{"formula": "magnesium metastannate (MgSnO3)", "sg": "P21/m", "xc": "r2SCAN", "mean separation ⟨d⟩ between magnesium and its 5 closest neighbors [Å]": 2.032}